When a Ga atom (neighbours O at 1.86, 1.89 and 1.91 Å; H at 1.63 Å; nearest metal Zn at 2.69 Å; 1.63 Å from the defect) at an O vacancy holding one H (charge -1; as H on metal; the missing O was bonded to 1 In, 1 Ga and 1 Zn; nearest metals In at 1.5 Å, Ga at 1.7 Å, Zn at 1.9 Å, Zn at 3.4 Å and Zn at 3.4 Å) in low-density a-InGaZnO4 model with ρ = 5.24 g·cm⁻³ is calculated with r2SCAN (remark: not checked against measurements; a learned potential made the glass; metals trap two of the electrons, and in HSE06 such forms are almost never as stable as charge +1; without the cell's charged background, about 0.2 eV higher per unit of positive charge; with the core hole its sign may differ), the initial-state Ga 1s binding-energy shift (relative to its element's mean in the defect-free film) is 0.39 eV and the initial-state Ga 1s binding-energy shift (relative to the same atom without the defect) is 0.55 eV.